Simulation summary

Calculations on Cu substituting for Pt in LaPt4Ag [F-43m] (1 in 16) with r2SCAN yield a lattice constant a of 7.617 Å, a mean distance from the doped site to its 6 nearest neighbours of 2.634 Å and a change in volume per atom of -0.812 %.